Simulation summary

According to PBE0-D3(BJ), the gas-phase reaction NbF5(PMe3) → NbF5 + PMe3 has an interatomic distance from niobium to the phosphorus atom of the leaving ligand in the reactant of 2.713 Å, a sum of Wiberg-Mayer bond orders to the leaving ligand of 0.44, a relaxed bond force constant k_relaxed for the bond that dissociates of 95 N/m, a sum of Bader atomic charges over the leaving ligand in the reactant of 0.24 e and an electronic dissociation energy with fragments kept at their geometries in the reactant of 168 kJ mol⁻¹.